At the SevenNet-l3i5 (machine-learned potential) level, tetragonal Sn<sub>2</sub>HfZrO<sub>6</sub> [P4/mmm] shows a heat of formation of -2.3 eV/atom.
At the RPBE level, rhombohedral Au<sub>4</sub>C<sub>3</sub> [R-3m] (remark: doubtful: it includes the strain energy of another functional's geometry) shows a heat of formation of 1.6 eV/atom.